| Crystal | Symmetry | Theory | Result |
|---|---|---|---|
| ordered AlP0.5As0.5 | P-4m2, #115 | RPBE | lowest zone-center optical phonon frequency (negative if imaginary) 124.2 1/cm |
| SnRbCsCl6 | F-43m, #216 | DFT (PBE) | lowest zone-center optical phonon frequency (negative if imaginary) 25.92 1/cm; average ε∞ 2.746; long-wavelength index of refraction (isotropic average) 1.657; birefringence (ne − no) 0.000 |